| formula | case | functional | remark | transition-state level on the energy profile, with the gas-phase reactant as zero [eV] |
|---|---|---|---|---|
| NH₃* dissociation to NH₂* + H* on CO/Mo(110) with 7.1 CO species/nm² | periodic surface cell of 1.12 square nanometres | RPBE//rev-vdW-DF2 | the layer rearranges into a higher form than its reference, and a lower one may exist; any barrier to entering the layer is left out | 0.47 |
| reaction Ru(C6H6)(chd)* → Ru(chd)* + C6H6* on Ru(0001) precovered with 3.8 NH per nm² | 1.59 nm² cell, chd: 1,3-cyclohexadiene | rev-vdW-DF2 | this method missed its lab check on clean surfaces' barriers; the path may rise further; any barrier to entering the layer is left out; only an estimate, as no saddle converged | -0.17 |